- SrMgPdZn (R3m): HSE06 DOS near E_F (about ±0.2 eV) 0.450 states/eV per atom, mean Fermi velocity ⟨v_F⟩ 7.219 10⁵ m/s
- α-VIr (Cmmm), -2.4% uniaxial strain along [010]: WC DOS near E_F (about ±0.2 eV) 0.644 states/eV per atom, mean Fermi velocity ⟨v_F⟩ 2.878 10⁵ m/s
- Ti2CoAl3 (R-3m), at 8 GPa: HSE06 DOS near E_F (about ±0.2 eV) 0.502 states/eV per atom
- La2Ru3Co (R-3m): BEEF-vdW DOS near E_F (about ±0.2 eV) 1.114 states/eV per atom, spin polarization ratio near the Fermi energy -35.34 %, maximum atom-resolved spin moment 1.124 Bohr magnetons
- TiPt5 (Cmmm): r2SCAN+rVV10 DOS near E_F (about ±0.2 eV) 0.771 states/eV per atom
- VO2 (P63/mmc): PBEsol DOS near E_F (about ±0.2 eV) 0.567 states/eV per atom, spin polarization ratio near the Fermi energy -62.84 %, maximum atom-resolved spin moment 0.511 Bohr magnetons
- RuNiGe (P4/nmm): r²SCAN DOS near E_F (about ±0.2 eV) 0.522 states/eV per atom, spin polarization ratio near the Fermi energy -46.23 %, maximum atom-resolved spin moment 1.176 Bohr magnetons, direction-averaged Drude plasma frequency 3.228 eV, ab-plane unscreened plasma frequency 3.292 eV, intraband plasma energy for polarisation parallel to the c axis 3.096 eV
- RuPt (P-6m2): HISS DOS near E_F (about ±0.2 eV) 1.023 states/eV per atom, mean Fermi velocity ⟨v_F⟩ 4.407 10⁵ m/s
- Ba3Y (P4/mmm): HSE06 DOS near E_F (about ±0.2 eV) 1.174 states/eV per atom
- CaYAuAg (F-43m): OFR2 DOS near E_F (about ±0.2 eV) 0.672 states/eV per atom, mean Fermi velocity ⟨v_F⟩ 5.842 10⁵ m/s
- PdPtF6 (R-3), +1% uniaxial strain along [0001], other dimensions held: OFR2 DOS near E_F (about ±0.2 eV) 1.063 states/eV per atom
- Hf2PdIr (Fm-3m): r2SCAN-L DOS near E_F (about ±0.2 eV) 0.795 states/eV per atom